DFT results

ScAg2 (I4/mmm), (001) surface, 4.5 Å film by DFT (PBEsol) (remark: doubtful: it includes the strain energy of another functional's geometry) => surface energy γ 1.42 J/m²
Al4PAs2Sb (P3m1), (11-20) surface, 4.1 Å film by vdW-DF-cx (remark: doubtful: it includes the strain energy of another functional's geometry) => surface energy γ 0.74 J/m²
silicon(IV) oxide (SiO2) (No. 9), (010)-oriented surface, film thickness 12.8 Å by DFT-LDA => surface energy γ 1.98 J/m² [measured: SiO2 (phase not stated): mean surface energy 0.3 J/m²]
orthorhombic PtSi (Pnma), (001) surface, 11.9 Å film by DFT (PBE) (remark: doubtful: it includes the strain energy of another functional's geometry) => surface energy γ 1.43 J/m²
SrSi2 (P4332), (001) surface, 8.1 Å film by DFT (PBE) (remark: doubtful: it includes the strain energy of another functional's geometry) => surface energy γ 0.83 J/m²
(100) Mn2FeGe surface (No. 40), film thickness 4.2 Å by PET-OMat-S (machine-learned potential) => surface energy γ 1.61 J/m²
(100) NaBiSSe surface (No. 31), film thickness 4.2 Å by DFT (PBEsol) (remark: doubtful: it includes the strain energy of another functional's geometry) => surface energy γ 0.32 J/m²
ScTlS2 (P63/mmc), (11-20) surface, 7.5 Å film by DFT-LDA (remark: doubtful: it includes the strain energy of another functional's geometry) => surface energy γ 0.72 J/m²
(110) PdNiGaAl surface (No. 99), film thickness 4.2 Å by DFT (PBEsol) => surface energy γ 1.44 J/m²
(001) CaZnF4 surface (No. 88), film thickness 5.5 Å by DFT-LDA => surface energy γ 0.90 J/m²
(101) Th2Ag surface (No. 140), film thickness 9.1 Å by DFT (PBEsol) => surface energy γ 1.37 J/m²
(110) CsCl-type ruthenium monoaluminide surface, film thickness 10.6 Å by RPBE (remark: doubtful: it includes the strain energy of another functional's geometry) => surface energy γ 2.08 J/m²
(10-10) Bi2Se surface (No. 164), film thickness 7.2 Å by DFT (PBEsol) => surface energy γ 0.43 J/m²
(100) TiTaSi4 surface (No. 12), film thickness 13.6 Å by DFT (r2SCAN) => surface energy γ 1.60 J/m²
Li2TaNbO6 (R-3), (11-20) surface, 7.8 Å film by MACE-MPA-0+D3(BJ) (machine-learned potential) => surface energy γ 1.46 J/m²
(10-10) NaNbS2 surface (No. 194), film thickness 14.8 Å by MACE-MPA-0 (machine-learned potential) => surface energy γ 0.94 J/m²
(10-10) CoNi2Si6 surface (No. 164), film thickness 6.6 Å by PET-OMat-S (machine-learned potential) => surface energy γ 1.49 J/m²
(010) Sn2Ge3SeTe4 surface (No. 8), film thickness 4.2 Å by DFT (PBE) (remark: doubtful: it includes the strain energy of another functional's geometry) => surface energy γ 0.13 J/m²
(010) Ni3Te2 surface (No. 11), film thickness 11.5 Å by MACE-MPA-0 (machine-learned potential) => surface energy γ 0.73 J/m²
(010) Ga2AlN3 surface (No. 44), film thickness 4.7 Å by DFT (PBEsol) => surface energy γ 2.05 J/m²
(100) Sc2InN3 surface (No. 12), film thickness 9.5 Å by PET-MAD-S 1.6 (machine-learned potential) => surface energy γ 2.43 J/m²
InAlS3 (R3c), (11-20) surface, 12.6 Å film by DFT (PBE) (remark: doubtful: it includes the strain energy of another functional's geometry) => surface energy γ 0.48 J/m²
(001) HT-clinoenstatite magnesium metasilicate surface, film thickness 9.8 Å by DFT (PBEsol) => surface energy γ 1.14 J/m²
chalcopyrite CuGaSe2 (I-42d), (110) surface, 5.9 Å film by PET-OMAD-S (machine-learned potential) => surface energy γ 0.35 J/m²